Simulation summary

NH2/NH-terminated amorphous Si3N4 after structural rearrangement, one impact of a neutral 5 eV H atom, incident along the normal, aimed at a point 0.1 Å from the highest Si atom, on a line that passes 0.60 Å from H 0.7 Å above the top and 0.66 Å from N at the top, slab at 0 K / RPBE on r2SCAN geometries (remark: not checked against measurements; a longer run might end differently; one trajectory, not a mean; a learned potential made the glass; too near zero to tell its sign) / lasting energy change of the relaxed slab holding the H and whatever left it, at rest, relative to the untouched slab and the free projectile -0.02 eV